DFT results

| Crystal | Space group | System | Theory | Remark | Formation energy [eV atom⁻¹] | lab value |
|---|---|---|---|---|---|---|
| indium gallium nitride In5GaN6 | P2/m | - | MACE-MPA-0 (machine-learned potential) | - | 0.23 | - |
| calcium scandium nitride Ca2ScN3 | Immm | - | MS1 | - | -0.77 | - |
| Ti2IrCo5 | Amm2 | - | r2SCAN | - | -0.17 | - |
| tungsten phosphide | P6_3/mmc | from an initial WZ structure | r2SCAN-L | - | 0.29 | - |
| SrCa2LaNi intermetallic | P4/mmm | - | HSE06 | - | -0.09 | - |
| LiNO2 | Imm2 | - | RPA@r2SCAN | - | -0.92 | LiNO2 (phase not stated): formation enthalpy = -372.4 kJ/mol (298 K) |
| potassium yttrium lutetium telluride K3Y2LuTe6 | C2/m | - | HSE06 | - | -1.61 | - |
| zinc metasilicate | R3c | - | MACE-MPA-0+D3(BJ) (machine-learned potential) | - | -2.25 | ZnSiO3 (phase not stated): formation enthalpy = -1260 kJ/mol (298 K) |
| NbRh7 intermetallic | Fm-3m | - | BLYP | - | -0.24 | - |
| K2SnBr4 | C2/m | - | PBEsol | - | -1.44 | - |
| Ti3Mn3IrRh2Sn3 | Imm2 | - | PET-OMat-S (machine-learned potential) | - | -0.44 | - |
| CsClF2 | Pnnm | - | r2SCAN+D3(BJ)-ATM | - | -1.88 | - |
| yttrium copper silver selenide Y2CuAgSe4 | Cm | - | LDA | - | -1.22 | - |
| GaAlPBi | P3m1 | - | HSE06 | doubtful: it includes the strain energy of another functional's geometry | -0.22 | - |
| Cs2K2Na3LiTe4 | Fmm2 | - | r2SCAN | - | -1.21 | - |
| Al4PAs2Sb | I-42m | - | LDA | doubtful: it includes the strain energy of another functional's geometry | -0.40 | - |